PBEsol gives Fe4GaAl3 (space group Im-3m) a total magnetic moment per atom of 0.3 Bohr magnetons per atom.